With PET-OMat-S (machine-learned potential), we obtain for TiNbMoGa intermetallic (space group P4mm) (remark: without LO-TO splitting) a highest optical phonon frequency at Γ of 265 cm⁻¹.
Calculations on GaAlWO6 (gallium aluminum tungsten oxide) (space group P-31c) with GGA-PBEsol yield a B_0 of 202 GPa.
With PET-MAD-S 1.6+D3(BJ) (machine-learned potential), we obtain for InGaAlN3 (indium gallium aluminum nitride) (space group P3m1) a lowest zone-center optical phonon frequency (negative if imaginary) of 95.98 cm⁻¹, an orientation-averaged phonon thermal conductivity at 300 K of 70.19 W m-1 K-1, a lattice thermal conductivity perpendicular to the c axis at 300 K of 82.02 W m-1 K-1, a c-axis phonon thermal conductivity κ_ph at T = 300 K of 46.51 W m-1 K-1 and a directionally averaged lattice thermal conductivity at 300 K without isotope scattering of 72.20 W m-1 K-1.
Calculations on Pt2AgAu intermetallic (space group P2/m) with HSE yield an average volume per atom of 16.1 Å3/atom.
Calculations on AuLaO2 (gold lanthanum oxide) (space group R-3m) with HSE yield a lowest zone-center optical phonon frequency (negative if imaginary) of 84.55 cm⁻¹.
With LAK, we obtain for TaMnIrAl intermetallic (space group F-43m) an enthalpy of formation of -0.59 eV/atom.
With MS1, we obtain for BaSrCa2O8 (space group C2/m) (remark: doubtful) a hole conductivity effective mass (directional harmonic mean) of 2.562 m₀.
With revTPSS, we obtain for Ge3Sn (space group R3m) a density of states within about 0.2 eV of the Fermi energy of 0.058 states/eV per atom.
Calculations on RuPdAs (ruthenium palladium arsenide) (space group P4/nmm) with DFT-LDA yield an average volume per atom of 15.1 Å3/atom.
Calculations on MgPb2Sn2Te5 (space group Imm2) with r²SCAN yield a calculated smallest valence-to-conduction band gap at the same k-point of 0.784 eV.
Calculations on In6WO12 (indium tungsten oxide) (space group R-3) (-1.2% axial strain in the [0001] direction) with GGA-PBEsol (remark: without LO-TO splitting) yield a highest optical phonon frequency at Γ of 809 cm⁻¹.
With GGA-PBEsol, we obtain for Ca4N2ClI (space group R-3m) (-2.4% biaxial strain parallel to (11-20)) a strain-induced change in total energy of 9.740 meV per atom and an average in-plane stress (σ_xx + σ_yy)/2 (tensile > 0) of -3.337 GPa.
Calculations on ZrTiPd2Si4 (zirconium titanium palladium silicide) (space group P4mm) with PET-OMAD-S (machine-learned potential) yield a C44 of 90.49 GPa, a Voigt-Reuss-Hill Poisson ratio ν_VRH of 0.256, a longitudinal sound velocity v_l (polycrystalline) of 6.115 km/s, a polycrystalline transverse sound velocity of 3.500 km/s and an elastic Debye temperature θ_D of 467.9 K.
Calculations on BaPtGa intermetallic (space group P63/mmc) (lattice parameters set to SrPtGa values) with vdW-DF2 yield a density of states within about 0.2 eV of the Fermi energy of 0.675 states/eV per atom.
Calculations on Al5Sb3As2 (space group Cm) (+2.25% biaxial strain parallel to (001)) with SevenNet-0 (machine-learned potential) yield an average volume per atom of 27.8 Å3/atom.
With PET-MAD-S 1.6 (machine-learned potential), we obtain for MgCdTe2 (magnesium cadmium telluride) (space group P-4m2) an orientation-averaged phonon thermal conductivity at 300 K of 6.165 W m-1 K-1, a lattice thermal conductivity perpendicular to the c axis at 300 K of 6.336 W m-1 K-1, a c-axis phonon thermal conductivity κ_ph at T = 300 K of 5.824 W m-1 K-1 and a directionally averaged lattice thermal conductivity at 300 K without isotope scattering of 6.320 W m-1 K-1.